Formula & Case & Functional & Remark & Result \\
\hline
amorphous-phase SnO2 & reaction Sn-O + H2O → Sn-OH + H-O of one molecule with one Sn-O bond, at one 2.05 Å bond picked as typical, with the attacked Sn bonded to 6 O, and the leaving O to 3 Sn at angles of 102° and 130° to the bond & r2SCAN+rVV10 & not checked against measurements; a learned potential made the glass; other bonds change too; the search is unsure in glasses with a metal; includes a lasting rearrangement of the glass & insertion energy of the intact molecule from the gas phase to a site beside the bond in the empty glass 1.32 eV \\
amorphous GaZnO_x (Ga/Zn = 5/1) & O atom (neighbours Ga at 1.84 Å (which has 3 O), Ga at 1.86 Å (4 O), Zn at 1.87 Å (4 O); 2.96 Å from the defect) at an O vacancy (charge 0; the missing O was bonded to 3 Ga; nearest metals Ga at 1.5 Å, Ga at 1.6 Å, Ga at 2.2 Å, Ga at 3.4 Å and Ga at 3.7 Å), 1 eV broadening, energy scale calibrated to ZnO's measured peak & LAK with a full core hole on r2SCAN geometries & not checked against measurements; a learned potential made the glass & O K-edge XANES peak height (absolute cross section, peak 1 of 2) 1.23 Mb; peak absorption cross section at the oxygen K edge (2nd peak out of 2) 0.96 Mb \\
cleavage of the Al–As bond by HCl in water for the Al(OH)2(H2O)-AsH2 cluster model of AlAs & 3 further explicit waters, etchant at 1 mol/L, its parts already together, an alternative to the lowest path found, a path on which the metal first binds the new group & r2SCAN-D4/SMD//B3LYP-D4 & this method missed its lab check; the metal has fewer neighbors than in many solids, so may react far more easily than its film; the metal may hold too few waters; ωB97M-V's barriers on metals are below measured ones & Δ‡G at 25 °C (greatest increase from the reactants or any preceding local minimum) 39.0 kJ mol⁻¹ \\
aqueous-phase scission of the Si-O linkage by H3PO4 in the Si(CH3)(OH)2-OSiH3 cluster representing a low-κ SiCOH dielectric & 6 further explicit waters, etchant at 1 mol/L, associative path & LC-ωPBE-D3(BJ)/SMD//B3LYP-D4 & this method missed its lab check; the change with temperature is unreliable & log10 of the per-bond transition state theory rate in s⁻¹ at 80 °C in 1 M etchant 0.8; log10 of the per-bond transition state theory rate in s⁻¹ at 160 °C in 1 M etchant 1.2 \\
clean titanium (0001) surface & ordered monolayer of the thiol C18H38S (R-SH → RS* + ½ H2, R = octadecyl) & optB88-vdW on rev-vdW-DF2 geometries & not checked against measurements; r2SCAN+rVV10's magnetism here may be an artefact; a small difference, which magnifies errors; at one density or more, without spin, though the layer may be magnetic & reaction energy ΔEr per molecule inserted into the monolayer (from 3.85 to 4.49 molecules/nm², negative if downhill) -4.1 eV; reaction energy ΔEr per molecule inserted into the monolayer (from 4.49 to 5.39 molecules/nm², negative if downhill) -5.2 eV \\
an As vacancy near the interface of Al2O3 on cation-terminated In0.5Ga0.5As(001) & 2.0 Å into the In0.5Ga0.5As from interface 1, the upper cation-terminated (001) face of In0.5Ga0.5As against Al2O3, at a site bonded to 2 Ga + 2 In & HSE & one site in one model; shallow levels aren't counted; includes a wider rearrangement of the stack & stable charge state across the In0.5Ga0.5As band gap 1 e \\
ligand redistribution Sn(CH3)3Cl(g) + Al(CH3)3(g) → Sn(CH3)4(g) + Al(CH3)2Cl(g) & - & transition-state theory with Eckart tunneling on r2SCAN-D4//ωB97X-D3(BJ) & not checked against measurements & log10 k at 100 °C (high-pressure limit, k in cm³ molecule⁻¹ s⁻¹) -17.0; log10 k at 200 °C (high-pressure limit, k in cm³ molecule⁻¹ s⁻¹) -16.6; log10 k at 300 °C (high-pressure limit, k in cm³ molecule⁻¹ s⁻¹) -16.3; log10 k at 400 °C (high-pressure limit, k in cm³ molecule⁻¹ s⁻¹) -16.1 \\
Si_2O≡Si dangling bond near the Si(001)/HfO2 interface & 0.6 Å into the Si from interface 2, the lower (001) face of Si against HfO2, total charge 0, reaction: among the atoms of Si-F + H2O, a step that breaks Si-F, Hf-O, O-Hf, Hf-O and O-H and forms Si-O, O-Hf, O-H, Hf-F and Hf-O & r2SCAN + harmonic transition-state theory & one path at one site in one model; a more direct path may be much lower; an end point may not be fully relaxed; only H's modes are counted; no tunnelling; not checked against measurements & forward H/D kinetic isotope effect at 125 °C 1.5; forward H/D kinetic isotope effect at 400 °C 1.4 \\